Simulation summary

clean AlAs(110) surface, reaction Mg (adatom) + Al (top layer) → Mg (top layer) + Al (adatom) (incorporation of an adatom), 1.36 nm² supercell by HSE06-D3(BJ)//r²SCAN+rVV10 (remark: not checked against measurements) => ΔE_inc (negative if favourable) -0.29 eV
clean GaP(110) surface, reaction Mg (adatom) + Ga (top layer) → Mg (top layer) + Ga (adatom) (incorporation of an adatom), 1.25 nm² supercell by r²SCAN+rVV10 (remark: not checked against measurements) => ΔE_inc (negative if favourable) -0.37 eV